Simulation summary

At the MACE-MPA-0 (machine-learned potential) level, Fe6CGe2 in P-62m shows a lowest optical-branch frequency at the BZ center (negative for an imaginary mode) of 66.92 1/cm.

According to GGA-PBEsol, MgMoN2 in R-3m has a lowest optical-branch frequency at the BZ center (negative for an imaginary mode) of 197.4 1/cm.

According to PET-MAD-S 1.6 (machine-learned potential), InRhIrTi in I-4m2 has a lowest optical-branch frequency at the BZ center (negative for an imaginary mode) of 124.6 1/cm.

According to MACE-MPA-0 (machine-learned potential), iron(II) disulfide in Pnnm (in the FeSe2 lattice) has a lowest optical-branch frequency at the BZ center (negative for an imaginary mode) of 132.4 1/cm.

At the MACE-MPA-0 (machine-learned potential) level, CoPtFe5Mn in Amm2 shows a lowest optical-branch frequency at the BZ center (negative for an imaginary mode) of 101.1 1/cm.

According to GFN1-xTB (tight binding), MoNb6 in R-3 has a lowest optical-branch frequency at the BZ center (negative for an imaginary mode) of 87.53 1/cm.

At the r2SCAN meta-GGA level, AuBe5-type Ni5U (+2% (001) biaxial strain) shows a lowest optical-branch frequency at the BZ center (negative for an imaginary mode) of 85.39 1/cm.

At the PET-OMat-S (machine-learned potential) level, Ti5Ta4Co in P4/mmm shows a lowest optical-branch frequency at the BZ center (negative for an imaginary mode) of 38.98 1/cm.